First-principles data

1. Ni8Mo (I4/mmm), (1 1 0) face, ISPIN = 1: DFT-PBEsol surface energy γ 2.51 J/m²
2. SnGaCuSe4 (I-4): DFT-HSE06 calculated minimum direct energy gap 1.42 eV
3. MoMg3N4 (Pmn21): Meep, on r2SCAN with the gap of HSE06 193 nm extinction ratio as a wire-grid polarizer 38.9 dB, wire-grid transmission for the passed polarisation at 193 nm 20 %
4. SnDyO3Cl (C2/m): r2SCAN+rVV10 shear modulus G 38 GPa, Young's modulus 100 GPa
5. In6Se3S2 (R-3m): phonons alone in r2SCAN, at 300 K electronic mean free path ℓ at T = 300 K from r²SCAN, with any spin–orbit coupling correction included 5.6 nm, phonon-limited electrical resistivity at 300 K 106.86 micro-ohm cm
6. Ag2IrSc3 (Cmmm): DFT-r2SCAN density ρ 8.02 g/cm3, formation energy ΔE_cp relative to the most competing phases 9 meV per atom, energy of cohesion 4.72 eV/atom, density of states at the Fermi level 0.59 per eV per atom
7. InCd3Ba2 (Cm): r2SCAN+rVV10 ΔE_f -0.45 eV/atom
8. Sn3GaBa4 (Pmm2): DFT-r2SCAN density ρ 5.18 g/cm3, formation energy ΔE_cp relative to the most competing phases 32 meV per atom, energy of cohesion 3.35 eV/atom, density of states at the Fermi level 0.39 per eV per atom
9. scheelite YLF, ISPIN = 1: r2SCAN+U ΔE_f -4.07 eV/atom
10. PbZrO4 (P-421m): r2SCAN+rVV10 calculated minimum direct energy gap 1.72 eV
11. WGd6O12 (R-3): DFT-r2SCAN Λ_50 at 300 K (phonon BTE, r2SCAN) 45.7 nm, proportion of heat-carrying phonon scattering due to four-phonon interactions in an r2SCAN BTE calculation at 300 K 8.0 %
12. CdNa8 (I4/mmm), (1 0 1) face: r2SCAN+rVV10 surface energy γ 0.30 J/m²
13. GaGd (Cmcm): phonons alone in PBEsol, with the spins held in order, at 300 K mean free path of conduction electrons at 300 K limited by lattice vibrations alone 2.9 nm, phonon-limited electrical resistivity at 300 K 73.55 micro-ohm cm
14. Cu2TiSe3 (C2/m): DFT-HSE06 atomic volume 19.7 A^3/atom
15. aluminum vanadate (AlVO4) (Cmcm): DFT-HSE06 calculated minimum direct energy gap 4.75 eV
16. HgMg3Te4 (P-43m): DFT-HSE06 ΔE_f -0.85 eV/atom